First-principles data

| crystal | space group | system | functional | remark | result |
|---|---|---|---|---|---|
| TaNb<sub>3</sub>B<sub>4</sub> | Cm | - | PBEsol | - | θ<sub>D</sub> from the mean sound velocity 708.0 K |
| Be<sub>2</sub>ZnCdTe<sub>4</sub> | Pm | - | PBEsol | - | θ<sub>D</sub> from the mean sound velocity 243.9 K |
| Sr2Ni2OSe2F2 | I4/mmm | at 12 GPa | PBEsol | without LO-TO splitting | highest phonon wavenumber at q = 0 (without LO–TO splitting) 525 cm⁻¹ |
| LaIrGa<sub>3</sub> | Fmm2 | - | PBEsol | - | V/N 19.4 Å3/atom |
| chalcopyrite ZnGeSb2 | I-42d | +3% biaxial strain in the (001) plane, other dimensions held | r2SCAN | - | total energy per atom referenced to zero strain 17.50 meV/atom; average of the two in-plane principal stresses (tension taken as positive) 3.076 GPa |
| GeSi<sub>9</sub>C<sub>2</sub> | Pmm2 | - | rev-vdW-DF2 | doubtful: it includes the strain energy of another functional's geometry | formation energy 0.21 eV atom⁻¹ |
| Sc<sub>2</sub>InYN<sub>4</sub> | R-3m | - | WC | - | theoretical smallest direct gap 1.520 eV |
| TaRuCo | P6<sub>3</sub>/mmc | - | PET-OMat-S (machine-learned potential) | - | bulk elastic modulus 242 GPa |